(11-20)-oriented trigonal TiCrSe2 surface (space group P-3m1), film 5.4 angstroms in thickness
functional: PBE
workfunction: 4.05 eV

(010)-oriented orthorhombic HfPtSi2 surface (space group Pmc2_1), film 20.4 angstroms in thickness
functional: r2SCAN
workfunction: 3.50 eV